Computed values

Within RPBE at r2SCAN's lattice, a nearest-neighbor O_{As}–Ga_{As} pair in zinc-blende AsGa (space group F-43m, no. 216) (defect charge +1, C1 point symmetry) (remark: the ground state's spin is unsure; the cell may be too small) is found to have a ⟨d(O–Ga)⟩ (defect O, 3 neighbors, 64-site cell, 1 k-point) of 2.017 Å.